First-principles data

Compound, Space group, Functional, Result
Ba2Pd4In3Ga, "P-4m2, tetragonal", DFT-r2SCAN, Ba 5d partial density of states at the Fermi level per eV per Ba atom 0.59; Pd 4d partial density of states at the Fermi level per eV per Pd atom 0.21; In 5s partial density of states at the Fermi level per eV per In atom 0.079; In 5p partial density of states at the Fermi level per eV per In atom 0.67; Ga 4s partial density of states at the Fermi level per eV per Ga atom 0.048; Ga 4p partial density of states at the Fermi level per eV per Ga atom 0.82
CrZn7, "Fm-3m, cubic", DFT-r2SCAN, Cr 3d partial density of states at the Fermi level per eV per Cr atom 0.64; Zn 3d partial density of states at the Fermi level per eV per Zn atom 0.007
TiIrGa2, "Cmcm, orthorhombic", DFT-r2SCAN, Ti 3d partial density of states at the Fermi level per eV per Ti atom 0.93; Ir 5d partial density of states at the Fermi level per eV per Ir atom 0.33; Ga 4s partial density of states at the Fermi level per eV per Ga atom 0.014; Ga 4p partial density of states at the Fermi level per eV per Ga atom 0.15
Ag3MoBr6Cl2, C2/m, r²SCAN+U+rVV10, Ag 4d partial density of states at the Fermi level per eV per Ag atom 0.78; Mo 4d partial density of states at the Fermi level per eV per Mo atom 0.30; Br 4p partial density of states at the Fermi level per eV per Br atom 0.71; Cl 3p partial density of states at the Fermi level per eV per Cl atom 0.60
Y5SbTe5, C2/m, r²SCAN+rVV10, Y 4d partial density of states at the Fermi level per eV per Y atom 0.59; Sb 5s partial density of states at the Fermi level per eV per Sb atom 0.003; Sb 5p partial density of states at the Fermi level per eV per Sb atom 0.072; Te 5s partial density of states at the Fermi level per eV per Te atom 0.002; Te 5p partial density of states at the Fermi level per eV per Te atom 0.061
Pb4HgSe5, "I4/mmm, tetragonal", r²SCAN+rVV10, Pb 6s partial density of states at the Fermi level per eV per Pb atom 0.015; Pb 6p partial density of states at the Fermi level per eV per Pb atom 0.011; Hg 5d partial density of states at the Fermi level per eV per Hg atom 0.005; Se 4p partial density of states at the Fermi level per eV per Se atom 0.040
SrCaGa4, "Immm, orthorhombic", DFT-r2SCAN, Sr 4d partial density of states at the Fermi level per eV per Sr atom 0.40; Ca 3d partial density of states at the Fermi level per eV per Ca atom 0.35; Ga 4s partial density of states at the Fermi level per eV per Ga atom 0.006; Ga 4p partial density of states at the Fermi level per eV per Ga atom 0.38
Rh2Pt4Cu3, "C2/m, monoclinic", DFT-r2SCAN, Rh 4d partial density of states at the Fermi level per eV per Rh atom 1.86; Pt 5d partial density of states at the Fermi level per eV per Pt atom 0.97; Cu 3d partial density of states at the Fermi level per eV per Cu atom 0.45